Computed values

trigonal IMgO6Tl in #149, under an applied pressure of 4 GPa | LDA (remark: without LO-TO splitting) | highest-frequency Γ mode without LO–TO splitting: 719 cm-1
KVBr6 in C2/m | r2SCAN+rVV10 (remark: doubtful: it includes the strain energy of another functional's geometry) | formation energy per atom: -1.2 eV/atom
rhombohedral barium palladium bismuth oxide (BaPdBi2O6) in #146 | PBEsol (remark: doubtful) | static εr: 23
orthorhombic intermetallic HfZr2Pt3Ga3 in #38 | BEEF-vdW | formation energy per atom: -0.9 eV/atom